[ωB97M-V//ωB97X-D3(BJ)] the gas-phase dissociative ionization e⁻ + Co(CF3)(CO)4 → Co(CF3)(CO)3⁺ + CO + 2 e⁻ (remark: not checked against measurements; far from the other functionals; the double hybrid and the other functionals disagree): thermochemical reaction threshold ΔE(0 K) = 8.81 eV